Calculations on the (001) face of gold (6.2 Å thick layer) with DFT (r2SCAN) yield a γ_surf of 1.1 J/m2. In experiments on Au (fcc, Fm-3m), the mean surface energy is 1.4 J/m².
Calculations on the (112̄0) face of trigonal Pb₂SnSe₃ (lead tin selenide) in P3̄m1 (10.7 Å thick layer) with DFT (PBEsol) yield a γ_surf of 0.5 J/m2.
Calculations on the (101̄0) face of hexagonal PdNiSi (palladium nickel silicide) in P6̄2m (21.3 Å thick layer) with DFT (PBEsol) (remark: doubtful: it includes the strain energy of another functional's geometry) yield a γ_surf of 2.2 J/m2.
With DFT (PBEsol), we obtain for the (0001) face of hexagonal Mo₃InTe₃ (molybdenum indium telluride) in P6₃/m (4.6 Å thick layer) a γ_surf of 0.9 J/m2.